Calculated properties

Calculations on the band of the O-H stretch of hydrogen-bonded OH bonded to Si (the higher in wavenumber of 2 such; one mode per cell) at the reacting site before the step O-H* + O-MoCl4* → (O)2MoCl3* + HCl (earlier: MoCl5 binds at O-H and loses Cl as HCl) on amorphous SiO2 with a surface OH density of 4.1 nm⁻² (1.5 nm² per periodic cell) with PBEsol (remark: one small patch, and a learned potential made the glass) yield an average interatomic distance in the bonds that stretch of 0.983 Å.

Calculations on a C_O center in beta-gallium oxide (charge -1, spin 1/2, on the O site with 3 Ga at a mean 1.87 Å, about Cs symmetry, nucleus: Ga with 6 O at 1.94 to 2.12 Å, 3.43 Å from the atom with the most spin) with r2SCAN on HSE06 geometries yield a ⁶⁹Ga quadrupole coupling constant of 13.2 MHz and a spin density integrated over the atom's Voronoi cell of 0.000 electrons.

With LAK ΔSCF on r2SCAN geometries, we obtain for a Zn atom (neighbours O at 1.98, 1.98, 1.99, 2.05 and 2.29 Å; nearest metal Ga at 2.93 Å) in amorphous phase of In-Ga-Zn-O with 3:2:1 cation stoichiometry (pristine, quenched model 5) (remark: not checked against measurements; a learned potential made the glass) a XPS chemical shift ΔEb of the Zn 2p level relative to its mean in the defect-free film of -0.23 eV.

Calculations on the reaction O(surface) + F2(g) → 2 F(surface) + 1/2 O2(g) on previously adsorbate-free (110) face of rutile-structure SnO2 in which 2 fluorine atoms take the place of each of 1.6 oxygen atoms per nm² (1.29 nm² slab cell) with rev-vdW-DF2//r2SCAN+rVV10 (remark: not checked against measurements; sensitive to the slab's thickness) yield an average reaction energy from zero to this coverage of -4.83 eV.

Calculations on an O atom (bonded to 1 In and 2 Ga; 3.28 Å from the defect) at an O vacancy holding one H (charge -1; as H on metal; the missing O was bonded to 2 In and 2 Ga; nearest metals In at 1.9 Å, Ga at 2.1 Å, In at 2.2 Å, Ga at 2.3 Å and Ga at 3.4 Å) in In-Ga-O in the amorphous phase (In:Ga at. ratio 2:1) with HSE06 on r2SCAN geometries (remark: such values missed their lab check; a learned potential made the glass; it may ionize in a larger cell; metals trap two of the electrons, and in HSE06 such forms are almost never as stable as charge +1; includes a lasting rearrangement of the glass) yield a ¹⁷O quadrupole coupling constant (C_Q) of 3.55 MHz.

Calculations on an O atom (neighbours Zn at 1.92 Å (which has 4 O), Zn at 2.00 Å (4 O), Ga at 2.04 Å (5 O), Ga at 2.05 Å (5 O); 3.74 Å from the defect) at interstitial H (charge -1; as H on metal; nearest metals Ga at 1.5 Å, Ga at 2.6 Å, Ga at 2.8 Å, Ga at 3.1 Å and Zn at 3.1 Å) in Ga-Zn-O in the amorphous phase (Ga:Zn at. ratio 2:1) with r²SCAN (remark: not checked against measurements; a learned potential made the glass; usually not the lowest form at this charge; includes a lasting rearrangement of the glass; without the cell's charged background, about 0.2 eV higher per unit of positive charge; with the core hole its sign may differ) yield an initial-state contribution to the O 1s binding energy shift from the average over O atoms in the defect-free film of -0.09 eV and a defect-induced initial-state shift in the O 1s binding energy of the same atom of -0.59 eV.

With RPBE//rev-vdW-DF2, we obtain for Ir(acac)3* -> Ir(CH3C(O)CC(CH3)O)(acac)2* + H* on Ir(211), acac precoverage 1.1 per nm² (1.82 nm² cell, acac: acetylacetonate) (remark: the reactant is unbound in this method, so this means little) a forward activation barrier from the adsorbed reactant of 0.92 eV.

Calculations on gaseous HfHF (name: fluorohydridohafnium) with binary-encounter-Bethe (BEB) theory on G0W0 levels//ωB97X-D3(BJ) (remark: not checked against measurements; spin-contaminated) yield a total ionisation cross section σ_ion for 50 eV electrons of 7.06 Å², a total ionisation cross section σ_ion for 70 eV electrons of 7.17 Å², a total ionisation cross section σ_ion for 100 eV electrons of 6.84 Å², a total ionisation cross section σ_ion for 200 eV electrons of 5.41 Å², a total ionisation cross section σ_ion for 500 eV electrons of 3.22 Å² and a total ionisation cross section σ_ion for 1000 eV electrons of 1.97 Å².

Calculations on the post-reaction complex of the abstraction Ta(CH3)3Cl2 + NH2 → Ta(CH2)(CH3)2Cl2 + NH3 in the gas phase (doublet spin state) with ωB97M-V//ωB97X-D3(BJ) (remark: not checked against measurements) yield an enthalpy change from the free reactants at 298 K of -88.7 kJ mol⁻¹.

With RPBE, we obtain for an ordered alloy with Zr on 1 of 16 Ru sites in Ru (P63/mmc) (neutral Ru15Zr cell of symmetry P-6m2) an average cell edge a reduced to the host unit cell of 2.757 Å and an average c-axis length normalized to the host unit cell of 4.376 Å.

Calculations on the protonolysis reaction YCl3(g) + H2O2(g) → Y(OOH)Cl2(g) + HCl(g) with collision-limit rate theory on PW6B95-D3(BJ)//ωB97X-D3(BJ) (remark: the same calculation in ωB97M-V missed its lab check on rates; no saddle was found, and the real rate may be far lower) yield a base-10 logarithm of an upper limit to the limiting high-pressure rate constant k∞ in cm³ molecule⁻¹ s⁻¹ at 100 °C of -10.4, a base-10 logarithm of an upper limit to the limiting high-pressure rate constant k∞ in cm³ molecule⁻¹ s⁻¹ at 200 °C of -10.2, a base-10 logarithm of an upper limit to the limiting high-pressure rate constant k∞ in cm³ molecule⁻¹ s⁻¹ at 300 °C of -10.1 and a base-10 logarithm of an upper limit to the limiting high-pressure rate constant k∞ in cm³ molecule⁻¹ s⁻¹ at 400 °C of -10.0.

With r²SCAN, we obtain for an In atom (bonded to 6 O; to 5 O without the defect; 3.60 Å from the defect) at interstitial H (charge -1; as H on metal; nearest metals Zn at 1.7 Å, In at 1.9 Å, In at 3.1 Å, Zn at 3.2 Å and In at 3.2 Å) in amorphous phase of In-Ga-Zn-O with 4:1:1 cation stoichiometry (remark: not checked against measurements; a learned potential made the glass; usually not the lowest form at this charge; without the cell's charged background, about 0.2 eV higher per unit of positive charge; with the core hole its sign may differ) an initial-state contribution to the In 1s binding energy shift from the average over In atoms in the defect-free film of 0.27 eV and a defect-induced initial-state shift in the In 1s binding energy of the same atom of 0.17 eV.